DFT results

crystal	space group	theory	remark	total magnetic moment per atom [μB per atom]
OsMgGe2	Cmcm	DFT (r2SCAN)	-	0.00
Au3Pt11La4	R-3m	DFT (r2SCAN)	-	0.00
SnThAc2S3	Cc	r2SCAN+rVV10	-	0.00
Pb5TlMg13	P3m1	DFT-PBEsol	-	0.00
Mg3S2O10H2	C2/m	hybrid DFT (HSE06)	-	0.00
TcSi2	I4/mmm	DFT (r2SCAN)	-	0.00
MnNiF4	P21/c	r2SCAN+U	-	0.50
Fe2Sr2NaO6	I4/mmm	DFT (r2SCAN)	the magnetic order is undecided	0.00